Within r2SCAN+rVV10, an unsupported (110) nanosheet comprising 3 cationic layers of t-HfO2 (P42/nmc) (hkl relative to a 3.6 Å × 3.6 Å × 5.2 Å cell, unpassivated) (remark: not checked against measurements; the film left that phase as it relaxed, and what it became depends on the search) is found to have a bond length averaged over cation layer 1 as counted from each of the two surfaces of 2.029 Å and a bond length averaged over cation layer 2 as counted from each of the two surfaces of 2.061 Å.
a free-standing (100) film of 6 cation layers cut from antipolar orthorhombic (Pbca) Hf0.5Zr0.5O2 (indexed on a 10.0 × 5.2 × 5.1 Å cell, Hf and Zr in alternate planes, with 2 × (O replaced by 2 F) on each face per 27 Å² cell) was studied in r2SCAN+rVV10 (remark: not checked against measurements), where its bond length averaged over cation layer 1 as counted from each of the two surfaces equals 2.105 Å, its bond length averaged over cation layer 2 as counted from each of the two surfaces equals 2.138 Å and its bond length averaged over cation layer 3 as counted from each of the two surfaces equals 2.139 Å.
Within r2SCAN+rVV10, an antipolar Pbca ZrO2 (010) slab in vacuum (6 cation layers) (2 O replaced with 2 NH per face per 51 Å² surface unit cell, indices based on a 10.1 × 5.3 × 5.1 Å unit cell) (remark: not checked against measurements) is found to have a bond length averaged over cation layer 1 as counted from each of the two surfaces of 2.091 Å, a bond length averaged over cation layer 2 as counted from each of the two surfaces of 2.145 Å and a bond length averaged over cation layer 3 as counted from each of the two surfaces of 2.150 Å.